{"compound": "3C-SiC:Sb (F-43m, [Sb] = 1.5×10²¹ cm⁻³, 3.12% of C sites)", "system": "non-SOC calculation, ordered array of neutral impurities, host at its undoped r2SCAN lattice constants", "method": "LAK on r2SCAN geometries", "remark": "not checked against measurements", "folding-corrected band slope dE/dk at the Fermi surface relative to the undoped band's": 1.02, "spectral weight of the unfolded band at the Fermi surface [%]": 70, "antimony admixture in the band at the Fermi energy [%]": 6.1, "projected weight of the undoped band on the atom to be replaced, at the Fermi surface [%]": 0.8}
{"compound": "CaNi4B", "space_group": "P6/mmm", "system": "r2SCAN structure", "method": "LAK", "ρ₀λ product along a (constant mean free path approximation) [×10⁻¹⁶ Ω m²]": 16.2, "resistivity–mean free path product for transport along c, constant-λ approximation [×10⁻¹⁶ Ω m²]": 15.0, "constant-mean-free-path ρλ (harmonic mean over the three principal axes) [×10⁻¹⁶ Ω m²]": 15.8}
{"compound": "OH-terminated amorphous SiO2 (4.1 OH nm⁻²)", "system": "reaction O-H* + SiH3Me → O-SiH2Me* + H2 (SiH3Me = methylsilane), cell footprint 1.45 nm², gas pressure set to 10 Pa", "method": "transition-state theory on rev-vdW-DF2//r2SCAN+rVV10", "remark": "not checked against measurements; one patch of a glass that a learned potential made; the slab has a lower form", "decadic logarithm of the rate constant for release of the gaseous product from the surface in s⁻¹ at 250 °C": 12.2}
{"compound": "magnesium-doped ZrO2 in the polar Pca2_1 phase, Mg on 3.12% of cation sites with compensating V_O on 1.56% of O sites", "system": "(111) film, equibiaxial strain 0%, one SQS realization, cell contents Zr31MgO63", "method": "r2SCAN+rVV10", "mean Bader charge on Mg atoms [e]": 1.77, "mean Bader charge on Zr atoms [e]": 2.69, "mean Bader charge on O atoms [e]": -1.35}
{"compound": "nickel monoaluminide", "space_group": "Pm-3m", "system": "Ga atom occupying a Ni lattice site (GaNi)", "method": "r²SCAN", "ΔV_rel, 216-site supercell [Å³]": 6.5, "shortest defect–Al distance [Å]": 2.58, "Bader charge on the Ga point-defect atom [e]": -1.24}
{"compound": "WF6 adsorption on the pristine TiN(111) slab with Ti termination", "system": "adsorbed without dissociation, 1.08/nm²", "method": "r2SCAN+rVV10", "remark": "partly dissociated, with a bond stretched by over 18%; the slab's magnetism is unchecked; the slab's magnetism is probably much exaggerated; at best metastable, as a reacted form is lower in r2SCAN+rVV10", "net charge of the adsorbed species by Bader partitioning [e]": -1.79, "ΔΦ [eV]": 0.50, "absolute Hirshfeld spin moment of the adsorbate [Bohr magnetons]": 2.08}
{"compound": "beta-gallium(III) oxide", "system": "Fe atom occupying a Ga lattice site (FeGa), octahedral Ga site, neutral, 5 unpaired electrons, averaged over directions", "method": "HSE06 (partly with r2SCAN force constants) + T-matrix and Boltzmann transport", "remark": "the same calculation in r2SCAN missed its lab check; leaves out scattering by the defect's spin or reorientation; the change in the bonds probably reaches beyond the atoms calculated", "κph (T = 300 K, n_def = 1 × 10¹⁷ cm⁻³) [W/m·K]": 16.2, "κ_lat(300 K) at a defect concentration of 1×10¹⁸ cm⁻³ [W/m·K]": 16.2, "phonon thermal conductivity at 300 K and a defect density of 1 × 10¹⁹ cm⁻³ [W/m·K]": 16.2, "phononic thermal conductivity at 300 K with 1 × 10²⁰ defects per cubic centimeter [W/m·K]": 16.2, "κL at 300 K with 1 × 10²¹ defects/cm³ [W/m·K]": 15.4}
{"compound": "carbon", "space_group": "Fd-3m", "system": "interstitial Fe (Fe_i), 1E20 defects/cc, defect charge -2, free-carrier scattering off", "method": "PBEsol (partly with r2SCAN force constants) + T-matrix and Boltzmann transport", "remark": "the same calculation in r2SCAN missed its lab check on dopants that give free carriers; from a small supercell, whose images affect the defect strongly", "lattice thermal conductivity at 300 K with defect scattering from force-constant changes only (defect mass neglected) [W/m·K]": 593}
{"compound": "clean (110)-oriented RuAl surface", "system": "surface Ru atom (bonded to H, 6 Al and 4 Ru, and to Al of the adsorbate; 0.1 Å above the adsorbate-free surface's top heavy atom; one of 2 alike) beside intact adsorbed AlH3(NMe3), adsorbed at an areal density of 1.00/nm²", "method": "RPBE ΔSCF on r2SCAN+rVV10 geometries", "remark": "its lab check passed, but had no case like this; partly dissociated, with a bond stretched by over 18%; its calibration, in a metal, may not carry over", "Ru 3d5/2 BE (vs. EF, one-point calibration to experiment) [eV]": 279.00}
{"compound": "one Y atom on free-standing nanoporous graphene with a pore made by removing one carbon hexagon, its 6 rim atoms replaced by O", "method": "r2SCAN+rVV10", "remark": "not checked against measurements; the atom falls into the opening, which then holds it; leaving the opening costs more", "trans-sheet penetration energy barrier measured from the as-landed position [eV]": 0.00}
{"compound": "gas-phase reaction W(OtBu)6 → W(OH)(OtBu)5 + Me2C=CH2", "method": "PBE0-D3(BJ)", "remark": "not checked against measurements", "heat of reaction at 298 K (ΔH, negative if exothermic) [kJ mol⁻¹]": 62.2, "ΔrS(298 K, 1 bar) [J/(mol K)]": 204}
{"compound": "the reaction TiI2* → TiI* + I* on Si-terminated TiSi(210) (axes b < c < a)", "method": "harmonic transition-state theory on rev-vdW-DF2", "remark": "this method missed its lab check on barriers", "log10 k_fwd (s⁻¹) at 200 °C": 0.2, "log10 k_fwd (s⁻¹) at 300 °C": 2.4, "log10 k_fwd (s⁻¹) at 400 °C": 4.0, "log10 of the reverse rate constant in s⁻¹ at 300 °C, per site at unit coverages": 10.6}
{"compound": "cleavage of the TeOBr–Br bond in gas-phase TeOBr2", "method": "B2GP-PLYP-D3(BJ)//ωB97X-D3(BJ)", "remark": "not checked against measurements", "dissociation energy at 0 K [eV]": 2.12}
{"compound": "Ag in place of one Rh atom 1.8 Å below the Rh(100) surface", "method": "r2SCAN+rVV10 on rescaled rev-vdW-DF2 geometries", "remark": "the same calculation in rev-vdW-DF2 missed its lab check on pure metals", "E_sub (Ag replacing Rh, solid Ag and Rh as references) [eV]": 1.24, "energy of segregation from the corresponding site 3.7 Å deep to this site (negative if favorable) [eV]": 0.12}
{"compound": "amorphous In-Ga-Zn-O (In:Ga:Zn = 1:1:2)", "system": "O atom (neighbours Ga at 1.82 Å (which has 4 O), Zn at 1.89 Å (4 O), Zn at 2.03 Å (4 O)), defect-free, melt-quenched sample 3, broadened by 1 eV, energy scale aligned to the experimental peak of ZnO", "method": "r2SCAN with half a core hole", "remark": "such values missed their lab check; a learned potential made the glass", "photon energy at which the O K-edge absorption cross section first reaches 0.25 Mb [eV]": 532.33, "normalized first moment of the O K-edge XAS spectrum over 528–548 eV [eV]": 538.72, "O K-edge absorption peak energy (single peak) [eV]": 536.7}
{"compound": "amorphous Al2O3 film with Mo(110) top and bottom electrodes and 6.2 × 10¹⁴ cm⁻² of extra oxygen", "system": "O atom (bonded to 2 Al at 1.75 to 1.83 Å and 1 Mo at 2.17 Å; bonded to the added Mo; 3.7 Å into the amorphous Al2O3 from the electrode's outer plane) at Mo on Al's site (1.9 Å into the amorphous Al2O3 from the electrode's outer plane) in a stack", "method": "PBEsol ΔSCF on r2SCAN geometries", "remark": "atoms' shifts narrowly missed their lab check; one small model of the interface; the stack has a lower, rebuilt form; includes a wider rearrangement of the stack; the shift's zero is unsure by a few tenths of an eV", "O 1s XPS chemical shift from the mean binding energy 3–5.5 Å from the metal electrode in defect-free amorphous Al2O3 [eV]": -1.15, "O 1s core-level shift in the initial-state approximation, referenced to the average over sites 3–5.5 Å from the metal in defect-free a-Al2O3 [eV]": -0.56, "final-state component of the O 1s CLS vs. the mean line in defect-free a-Al2O3 at 3–5.5 Å from the metal [eV]": -0.59}
{"compound": "anatase-type TiO2 with Ti-site co-doping by 1 La and 1 Ta per 8 formula units", "system": "most favorable arrangement found, P1 symmetry, no external stress, a ≤ b in the ideal anatase frame", "method": "PBEsol on r2SCAN+rVV10 geometries", "remark": "not checked against measurements", "a-axis Born effective charge averaged over the Ta atoms [e]": 8.74, "average Born effective charge of Ta along the b axis [e]": 7.07, "average c-axis Born charge of tantalum [e]": 7.20, "a-axis Born effective charge averaged over the O atoms [e]": -3.06, "average Born effective charge of O along the b axis [e]": -3.00, "average c-axis Born charge of oxygen [e]": -2.70}
{"compound": "a single F adatom on bare θ-TaN(0001), ending in Ta", "method": "rev-vdW-DF2", "distance to the closest Ta atom at the transition state for the easiest surface hop [Å]": 2.16, "height above the topmost atom of the clean surface at the saddle point of the lowest-barrier hop [Å]": 1.58, "net Bader charge at the saddle point of the lowest-energy hopping path [e]": -0.76, "absolute Hirshfeld spin moment of the adatom at the saddle point of the easiest hop [Bohr magnetons]": 0.00}
{"compound": "CH3CH2C adsorbed on Ni/Si-terminated NiSi(111)", "method": "rev-vdW-DF2", "net charge of the adsorbed species by Bader analysis [e]": -1.60, "ΔΦ upon adsorption (1 adsorbate per 1.16 nm²) [eV]": -0.30, "highest adsorbate normal-mode frequency (harmonic approximation) [cm-1]": 3008}
{"compound": "gas-phase reaction Mo(iPrCp)2H2 → Mo(iPrCp)2 + H2", "method": "r2SCAN-D4//PBE0-D3(BJ)", "remark": "not checked against measurements", "heat of reaction at 298 K (ΔH, negative if exothermic) [kJ mol⁻¹]": 111.9}
{"compound": "Mo(PF3)4* → Mo(PF3)3* + PF3* on Si-terminated tetragonal MoSi2(112)", "method": "optB88-vdW//rev-vdW-DF2", "remark": "the same calculation in rev-vdW-DF2 missed its lab check; the surface itself rearranges", "Ea from the adsorbed reactant [eV]": 0.31}
{"compound": "gas-phase dissociative ionization e⁻ + tfac → CH3C(O)CHCCF3⁺ (as loosely held pieces) + O + 2 e⁻", "system": "parent molecule: the neutral radical of the trifluoroacetylacetonato ligand", "method": "B2GP-PLYP-D3(BJ)//ωB97X-D3(BJ)", "remark": "not checked against measurements", "thermodynamic threshold energy at 0 K [eV]": 12.71}
{"compound": "bare W(110)", "system": "MoCl5 adsorbed on a full inhibitor layer of 1,3-dimethylimidazol-2-ylidene (bound by IMe → C5H7N2* + ½ H2; 3.4 per nm²), less one molecule per cell,, 1.48 nm² cell", "method": "transition-state theory on r2SCAN+rVV10", "remark": "not checked against measurements; with estimated vibrations", "Arrhenius activation energy of molecular desorption at 400 °C [eV]": 4.57, "log10 of the pre-exponential factor for molecular desorption in s⁻¹ at 400 °C": 18.7, "common logarithm of k_des in s⁻¹ for the molecularly adsorbed species leaving intact at 250 °C": -25.4, "common logarithm of k_des in s⁻¹ for the molecularly adsorbed species leaving intact at 400 °C": -15.5, "common logarithm of k_des in s⁻¹ for the molecularly adsorbed species leaving intact at 550 °C": -9.3}
{"compound": "5-fold site on the ScF3(100) surface", "system": "ligand transfer F* + HCl → Cl* + HF, which hands Cl to a top Sc atom (originally bonded to 5 F), 1.62 nm² surface cell", "method": "ωB97M-V//r2SCAN+rVV10", "remark": "r2SCAN+rVV10 missed its lab check on barriers; a barrierless path may exist; a higher saddle may lie on the way; a lower path may exist; the saddle covers only a later part of the step; the saddle may be that of another motion", "transition-state energy relative to the initial state of the path [eV]": 0.59, "transition-state energy relative to the separated reactants [eV]": -0.31, "highest overall barrier between any state and a later state, with the desorption step counted [eV]": 0.88}